Simulation summary

| formula | space group | case | measured | functional | remark | result |
|---|---|---|---|---|---|---|
| WHg$_3$N$_4$ | I$\bar{4}$2m, tetragonal | - | - | DFT (LDA) | - | density of states within about 0.2 eV of the Fermi level 0.144 states/eV per atom |
| Mg2Hg2SSe3 | P3m1 | - | - | DFT (r2SCAN) | - | energy of formation -0.86 eV/atom |
| HfPtS3Se | Cm | - | - | rVV10 | without LO-TO splitting | top optical phonon 345 cm-1 |
| ZnCuPdLa | R3m, rhombohedral | (11$\bar{2}$0) in-plane biaxial strain of -1.2% | - | HISS | - | volume 20.2 Å³/atom |
| zirconium monogermanide | Cmcm, orthorhombic | - | - | PET-OMAD-S (machine-learned potential) | without LO-TO splitting | top optical phonon 248 cm-1 |
| ordered Mg$_{0.5}$Zn$_{0.5}$O | P$\bar{6}$m2, hexagonal | pressure: 3 GPa | Mg0.5Zn0.5O (alloy): band gap 4.5 eV (film) | DFT (LDA) | - | calculated band gap 1.19 eV |
| Cd2ZnTe3 | Imm2 | - | - | DFT-PBEsol | - | volume 31.9 Å³/atom |
| Y2ZnC | P63/mmc | - | - | hybrid DFT (HSE06) | doubtful: it relaxed to a cell whose proportions differ from the given one's by over 8% | density of states within about 0.2 eV of the Fermi level 0.729 states/eV per atom |
| TiTaSi | I4/mmm, tetragonal | - | - | hybrid DFT (HSE06) | - | density of states within about 0.2 eV of the Fermi level 0.397 states/eV per atom |
| VFeSb | F-43m | +1.5% uniaxial strain along [001] | - | WC | - | energy relative to the unstrained cell 2.506 meV/atom; uniaxial stress, positive in tension 3.497 GPa |
| RuWVTa | P4mm, tetragonal | -3% strain applied along the [110] axis | - | hybrid DFT (HSE06) | - | density of states within about 0.2 eV of the Fermi level 0.274 states/eV per atom; mean Fermi velocity 4.326 10⁵ m/s; energy relative to the unstrained cell 13.47 meV/atom; uniaxial stress, positive in tension -9.200 GPa |
| GaRhLa | C2/m, monoclinic | - | - | DFT (r2SCAN) | - | density of states within about 0.2 eV of the Fermi level 0.575 states/eV per atom; Drude plasma energy (mean over directions) 3.983 eV; resistivity times mean free path, ρλ (mean over directions) 15.63 10⁻¹⁶ Ω m² |
| RbNaCd2P2 | P4mm | - | - | DFT (r2SCAN) | without LO-TO splitting | top optical phonon 258 cm-1 |
| OsNbAs | F$\bar{4}$3m, cubic | - | - | hybrid DFT (HSE06) | - | elastic constant C44 98.26 GPa; Poisson's ratio (Hill average) 0.330; longitudinal speed of sound in a polycrystal 5.488 km/s; transverse speed of sound in a polycrystal 2.765 km/s; elastic Debye temperature 354.9 K |
| Ga$_2$Al$_2$NbZr | Imm2, orthorhombic | - | - | DFT (LDA) | - | volume 15.7 Å³/atom |
| Hf2SSe2Te | P3m1 | +1.5% uniaxial strain along [11-20] | - | BEEF-vdW | - | volume 28.2 Å³/atom |
| K2CdSiTe4 | I-42m | - | - | DFT-PBEsol | - | mean electron mass 0.33 m_e |
| CoRhBaSb$_2$ | I$\bar{4}$m2, tetragonal | - | - | DFT (r2SCAN) | - | energy of formation -0.58 eV/atom |
| BeCaSbH | P3m1, trigonal | - | - | DFT (r2SCAN) | - | mean electron mass 0.47 m_e |
| AlGa$_3$As$_2$Sb$_2$ | R3m, rhombohedral | +2% strain applied along the [1$\bar{1}$00] axis | - | DFT-PBEsol | - | lattice constant a 4.234 Å; lattice constant c 40.71 Å; density 5.029 g/cm³; mean distance to the nearest neighbour 2.522 Å; shortest distance from Ga to its first shell of neighbours 2.461 Å; longest distance from Ga to its first shell of neighbours 2.652 Å |
| ordered Cd$_{0.75}$Zn$_{0.25}$Se | P3m1, trigonal | - | - | DFT-PBEsol | - | lowest optical phonon at the zone centre (negative if imaginary) 28.28 cm⁻¹; mean lattice thermal conductivity at 300 K 4.556 W/(m K); lattice thermal conductivity across the c axis at 300 K 4.595 W/(m K); lattice thermal conductivity along the c axis at 300 K 4.476 W/(m K); mean lattice thermal conductivity at 300 K with a single isotope of each element 4.644 W/(m K) |
| chalcopyrite copper gallium diselenide | I$\bar{4}$2d, tetragonal | pressure: 1 GPa | CuGaSe2 (chalcopyrite, I-42d) at ambient pressure: band gap 1.67 eV | r²SCAN0 | - | calculated smallest direct gap 2.292 eV |
| Ru$_2$YbP$_2$ | I4/mmm, tetragonal | - | - | DFT-PBEsol | - | calculated band gap 0.00 eV |
| ordered Ga$_{0.5}$Al$_{0.5}$N | R3m, rhombohedral | +1% strain applied along the [11$\bar{2}$0] axis | - | DFT (r2SCAN) | - | mean transverse strain -0.244 % |